Calculated properties

rhombohedral Bi2Se3 (R-3m), sheet, 1 layer
functional: PBE+D3
ionization potential: 6.02 eV

alpha-quartz-type BeF$_2$(0001) surface, 7.0 Å slab
functional: PBE0@PBE
ionization potential: 11.98 eV

ordered AlP$_{0.2}$As$_{0.8}$(11-20) surface (No. 160), 6.0 Å slab
functional: HSE03
ionization potential: 5.74 eV

rutile-type SiO$_2$(100) surface, 6.3 Å slab
functional: GGA-PBE
ionization potential: 8.73 eV
observed: SiO2 (amorphous): ionisation energy = 9.4 eV

gamma-TaNO(001) surface, 19.2 Å slab
functional: r²SCAN
ionization potential: 6.26 eV

CdS (P63mc), (10-10) surface, 10.9 Å film
functional: GGA-PBEsol
ionization potential: 5.81 eV
observed: CdS (phase not stated): ionisation energy = 7.26 eV (photothreshold)

ordered InTe$_{0.75}$S$_{0.25}$, sheet
functional: HSE
remark: doubtful
ionization potential: 5.55 eV

Al1 Ga1 Li2 O4(010) surface (No. 12), 5.8 Å slab
functional: LDA
ionization potential: 6.61 eV

LaLuO3 (P21/m), (001) surface, 13.3 Å film
functional: r²SCAN
ionization potential: 4.17 eV

rhombohedral CrBr$_3$, sheet, 1L nanosheet
functional: LDA
ionization potential: 6.42 eV

ordered Na$_{0.75}$Li$_{0.25}$S(11-20) surface (No. 187), 4.3 Å slab
functional: GGA-PBEsol
ionization potential: 3.88 eV

Bi1 Sb1 Sc2 Te6, sheet
functional: GGA-PBE
remark: doubtful
ionization potential: 5.18 eV

Al1 Ga1 P3 Tl1(010) surface (No. 44), 6.0 Å slab
functional: r2SCAN+D3(BJ)
ionization potential: 5.37 eV

CrSiTe3 (R-3), sheet, 3 layers
functional: LDA
ionization potential: 5.38 eV

MoSSe (P-3m1), sheet, 2 layers
functional: PBE+D3(BJ)
ionization potential: 5.80 eV

InBP2 (R3m), (11-20) surface, 7.4 Å film
functional: GGA-PBE
ionization potential: 4.99 eV

Ga2TeSe (R3m), sheet, 3 layers
functional: PW91
remark: doubtful
ionization potential: 5.46 eV

O4 Si1 Ti1(010) surface (No. 65), 9.5 Å slab
functional: GGA-PBEsol
ionization potential: 7.40 eV

Ge1 Pt2 Si1 Ti2(11-20) surface (No. 160), 4.2 Å slab
functional: r²SCAN
ionization potential: 4.22 eV

ordered In$_{0.4}$Ga$_{0.6}$Sb(100) surface (No. 44), 6.7 Å slab
functional: r²SCAN
ionization potential: 4.83 eV

Sc2 Se1 Te2 (No. 160), sheet, layer count 3
functional: PBE+D3(BJ)
remark: doubtful
ionization potential: 4.97 eV

BiSbTe3 (R3m), sheet, 3 layers
functional: PBE0@PBE
remark: doubtful
ionization potential: 4.98 eV

ScAlN2 (P3m1), (11-20) surface, 8.3 Å film
functional: revPBE
ionization potential: 3.91 eV

Ge2SSe, sheet
functional: GGA-PBEsol
ionization potential: 4.81 eV

F2 Na1 Tl1(11-20) surface (No. 166), 5.2 Å slab
functional: LDA
ionization potential: 4.87 eV

Cd1 Hg1 S1 Se1(11-20) surface (No. 160), 6.5 Å slab
functional: r²SCAN
ionization potential: 5.79 eV

Mn1 P2 Se6 Sn1, sheet
functional: LDA
ionization potential: 4.94 eV

C1 Ge3 Si2(100) surface (No. 44), 9.1 Å slab
functional: r²SCAN
ionization potential: 5.00 eV

ordered Ge$_{0.5}$Si$_{0.5}$O$_2$(010) surface (No. 14), 6.6 Å slab
functional: GGA-PBE
ionization potential: 8.45 eV

ordered SnS$_{0.5}$Se$_{1.5}$ (No. 11), sheet, 1L nanosheet
functional: r2SCAN+D3(BJ)
ionization potential: 6.33 eV

Se2 Zr1, sheet
functional: GGA-PBE
ionization potential: 5.62 eV

Ge1 O4 Ti1(010) surface (No. 65), 13.0 Å slab
functional: BLYP
ionization potential: 7.41 eV